La₂O₂Te (I4/mmm) was studied in r²SCAN, where its single-crystal elastic constant C33 equals 106.1 GPa, its single-crystal elastic constant C44 equals 21.13 GPa, its Poisson's ratio νH in the Hill approximation equals 0.290, its isotropic aggregate VP equals 4.301 km/s, its transverse elastic wave velocity in the polycrystal equals 2.339 km/s and its elastic Debye temperature θD equals 275.6 K. Within PBEsol, InAl5N4Sb2 (R3) is found to have a single-crystal elastic constant C33 of 129.9 GPa, a single-crystal elastic constant C44 of 16.39 GPa, a Poisson's ratio νH in the Hill approximation of 0.345, an isotropic aggregate VP of 5.363 km/s, a transverse elastic wave velocity in the polycrystal of 2.610 km/s and an elastic Debye temperature θD of 335.0 K. BaSrAsBr (R3m) was studied in PBEsol, where its single-crystal elastic constant C33 equals 52.07 GPa, its single-crystal elastic constant C44 equals 9.39 GPa, its Poisson's ratio νH in the Hill approximation equals 0.293, its isotropic aggregate VP equals 3.156 km/s, its transverse elastic wave velocity in the polycrystal equals 1.708 km/s and its elastic Debye temperature θD equals 173.9 K. CsYBiH (P3m1) was studied in PBEsol, where its single-crystal elastic constant C33 equals 14.20 GPa, its single-crystal elastic constant C44 equals 8.22 GPa, its Poisson's ratio νH in the Hill approximation equals 0.341, its isotropic aggregate VP equals 2.181 km/s, its transverse elastic wave velocity in the polycrystal equals 1.072 km/s and its elastic Debye temperature θD equals 107.6 K. Within PBEsol, Ti₆AlSi (P6̄m2) is found to have a single-crystal elastic constant C33 of 256.2 GPa, a single-crystal elastic constant C44 of 63.61 GPa and a Poisson's ratio νH in the Hill approximation of 0.378. Y₂PbSnO₆ (R3̄) was studied in PBEsol, where its single-crystal elastic constant C33 equals 157.8 GPa, its single-crystal elastic constant C44 equals 42.11 GPa, its Poisson's ratio νH in the Hill approximation equals 0.305, its isotropic aggregate VP equals 5.254 km/s, its transverse elastic wave velocity in the polycrystal equals 2.780 km/s and its elastic Debye temperature θD equals 373.1 K. Within PBEsol, W2Ir3Zn (P4/mmm) is found to have a single-crystal elastic constant C33 of 411.6 GPa, a single-crystal elastic constant C44 of 186.3 GPa, an unscreened plasma energy averaged over polarisation directions of 6.470 eV, a free-carrier plasma energy in the ab plane of 6.952 eV, an unscreened plasma frequency along c of 5.377 eV and a direction-averaged resistivity scaling figure of merit (ρ0λ) of 8.741 10⁻¹⁶ Ω m². Within B3LYP, Mg₃BeSTe₃ (R3m) is found to have a single-crystal elastic constant C33 of 79.89 GPa, a single-crystal elastic constant C44 of 18.74 GPa, a Poisson's ratio νH in the Hill approximation of 0.291, an isotropic aggregate VP of 4.444 km/s, a transverse elastic wave velocity in the polycrystal of 2.412 km/s and an elastic Debye temperature θD of 262.2 K.